Calculated properties

Formula; Symmetry; Functional; Remark; Result
CaAu₃Ga; I4mm; LDA; -; mean density of states in a window of roughly ±0.4 eV centred on EF 0.393 states/eV per atom
BiInAs₂; R3m; RPA@r2SCAN; doubtful: it includes the strain energy of another functional's geometry; E_form 0.1 eV/atom